DFT results

Mg2ZnO3(10-10) slab in P-3m1, 10.4 Å thick film by DFT-PBEsol -> IP 3.98 eV
In3AlP4 in Cm, (010) surface, 4.1 Å film by DFT-PBE -> IP 5.56 eV